DFT results

| Crystal | Functional | Remark | Result |
|---|---|---|---|
| Bi(0001) deposited on fluorite-structured CoSi$_{2}$(111) | r2SCAN+rVV10 | - | ideal work of separation (W$_{sep}$) 0.98 J/m^2; effective work of adhesion min(W$_{sep}$, 2γ_metal) 0.62 J/m^2; contact angle (CA) 0 °; interfacial separation 2.32 Å |
| β-Al$_{0.25}$In$_{0.25}$Ga$_{1.5}$O$_{3}$/β-Ga$_{2}$O$_{3}$ heterojunction, strained to β-In$_{0.25}$Ga$_{1.75}$O$_{3}$ (010) | a dielectric-dependent hybrid + spin-orbit coupling | - | conduction band offset ΔE$_{c}$ (positive if lower in β-Al$_{0.25}$In$_{0.25}$Ga$_{1.5}$O$_{3}$) -0.035 eV; calculated energy gap of β-Al$_{0.25}$In$_{0.25}$Ga$_{1.5}$O$_{3}$ 4.904 eV; calculated energy gap of β-Ga$_{2}$O$_{3}$ 4.856 eV |
| ScAl$_{3}$N$_{4}$(010) (Cm) [wurtzite (11-20)]/Ca$_{3}$Ti$_{2}$O$_{7}$(110) (Cmc2$_{1}$) | r2SCAN+rVV10 with HSE06 band edges | - | valence band offset ΔE$_{v}$ (positive if lower in Ca$_{3}$Ti$_{2}$O$_{7}$) 1.48 eV; conduction band offset ΔE$_{c}$ (positive if lower in Ca$_{3}$Ti$_{2}$O$_{7}$) 2.49 eV |
| I41md NbP(001) on P63mc GaN(10-10) | r2SCAN+rVV10 with HSE06 band edges | this method failed a lab check: a barrier's change between two metals on one substrate | electron Schottky barrier 1.17 eV; hole Schottky barrier 2.03 eV |
| MoTeS on MoSe2 | r2SCAN+rVV10 | - | adhesion energy 17.63 meV/Å^2; interlayer spacing 3.416 Å; interface dipole 0.091 eV |
| MgWO$_{4}$(010) (P2/c) covered by CaTi$_{2}$O$_{4}$(001) (Cmcm) | r2SCAN+rVV10 with HSE06 band edges | this method failed a lab check: a barrier's change between two metals on one substrate | electron Schottky barrier 0.26 eV; hole Schottky barrier 4.55 eV |
| TaN(100) (Fm$\bar{3}$m)/LaAsTe(101) (Pnma) | r2SCAN+rVV10 | this method failed a lab check: work of separation | separation work 1.12 J/m^2 |
| Cd$_{0.3125}$Zn$_{0.6875}$Te/CdSe heterojunction, strained to CdS$_{0.5625}$Te$_{0.4375}$ (110) | HSE06 + spin-orbit coupling | - | conduction band offset ΔE$_{c}$ (positive if lower in Cd0.3125Zn0.6875Te) -1.132 eV; valence band offset ΔE$_{v}$ (positive if lower in CdSe) 0.812 eV; calculated energy gap of Cd0.3125Zn0.6875Te 1.670 eV; calculated energy gap of CdSe 1.350 eV |
| AgAlS$_{2}$(110) (I$\bar{4}$2d)/AgGaS$_{2}$(110) (I$\bar{4}$2d), fit 2 | r2SCAN+rVV10 | - | separation work 1.31 J/m^2; closest approach of atoms across the junction 2.25 Å; interface dipole 0.09 eV |
| ZrMo$_{2}$/Ge(111) | r2SCAN with HSE06 band edges | this method failed its lab check | electron Schottky barrier 0.48 eV; hole Schottky barrier 0.18 eV |
| Si$_{2}$CN$_{4}$(100) (Aea2)/Au(111) (Fm$\bar{3}$m) | r2SCAN+rVV10 | this method missed its lab check | out-of-plane static dielectric constant of the film 5.12 |
| Dy/CdS(10$\bar{1}$0) | r2SCAN | - | interfacial energy γ -4.09 J/m^2 |